DFT results

- titanium monosilicide (Pnma), Au diffusing by the vacancy mechanism, on the Ti site, paired with a V_Ti, axes b < c < a: r2SCAN meta-GGA net atomic charge of Au from Bader analysis, lowest-energy state -0.89 e, magnetic moment of Au in the lowest-energy state 0 μ_B, ground-state relaxation volume 2.8 Å^3, d$_{min}$(Au-Si) in the lowest-energy configuration 2.38 angstrom, d$_{min}$(Au-Ti) in the lowest-energy configuration 3.06 angstrom
- interstitially incorporated Au in amorphous Ta$_{39}$Al$_{14}$N$_{47}$, starting positions at the largest voids, after relaxation, mean over sites: r2SCAN meta-GGA (remark: a learned potential made the glass) Au Bader charge in the transition state for the lowest-barrier migration hop -0.88 e, volume of the Bader basin of Au at the easiest hop's saddle 22.6 Å^3, magnetic moment on Au at the transition state for the lowest-energy-barrier hop 0 μ_B, first-neighbor distance of Au at the saddle of the hop with the lowest activation energy 2.38 angstrom